DFT results

compound & system & theory & remark & ⁶¹Ni quadrupole coupling constant [MHz] \\
\hline
baddeleyite-type hafnia & Ni_i, charge +1, spin 1/2, about Ci symmetry, nucleus: Ni with 4 O at 1.98 to 1.99 Å and 2 Hf at 2.47 to 2.48 Å, part of the defect and with the most spin & r2SCAN on HSE06 geometries & not checked against measurements & -14.7 \\
bixbyite indium(III) oxide & Ni_In, charge -1, spin 1, on the In site with 6 O at a mean 2.18 Å, about S6 symmetry, nucleus: Ni with 6 O at 2.15 Å, part of the defect and with the most spin & DD-PBE0 on HSE06 geometries & not checked against measurements & -3.54 \\